Calculated properties

InGa2 intermetallic (No. 139) by HSEsol (remark: doubtful: the k-mesh, or the interpolation on it, may be too coarse) -> density of states within about 0.2 eV of the Fermi level 0.305 states/eV per atom, mean Fermi velocity 13.52 10⁵ m/s
Y3NiZn2Al3 intermetallic (No. 189), under uniaxial strain of -2% in the [0001] direction by vdW-DF3-opt1 -> density of states within about 0.2 eV of the Fermi level 0.656 states/eV per atom, energy relative to the unstrained cell 0.572 meV/atom, uniaxial stress, positive in tension -0.476 GPa
Y2NiZn3 (Pmm2) by optB86b-vdW+U+SOC -> density of states within about 0.2 eV of the Fermi level 0.807 states/eV per atom
Ag5Li3 intermetallic (No. 123), +1% (110) biaxial strain, out-of-plane dimension fixed by GGA-PBEsol -> density of states within about 0.2 eV of the Fermi level 0.341 states/eV per atom, energy relative to the unstrained cell 0.677 meV/atom, mean in-plane stress, positive in tension 0.904 GPa
GeSe3Ti (No. 148) by DFT-LDA -> density of states within about 0.2 eV of the Fermi level 0.618 states/eV per atom
NbRu2Ni intermetallic (No. 123), biaxial ε_∥ = -2.4%, (100) plane by DFT-LDA -> density of states within about 0.2 eV of the Fermi level 0.852 states/eV per atom, mean Fermi velocity 4.221 10⁵ m/s
Li3Mg intermetallic (No. 225) by GGA-PBEsol -> density of states within about 0.2 eV of the Fermi level 0.537 states/eV per atom, mean Fermi velocity 7.332 10⁵ m/s, shear modulus (Hill average) 6.79 GPa, Young's modulus (Hill average) 18.24 GPa, elastic constant C11 21.47 GPa, elastic constant C12 18.23 GPa
CoB (cobalt boride) (No. 62), shear strain of +4.5% between the [100] and [010] directions by rSCAN (remark: doubtful: the average over energy may be far from the value at the Fermi level itself, and can even change the other way) -> density of states within about 0.2 eV of the Fermi level 0.184 states/eV per atom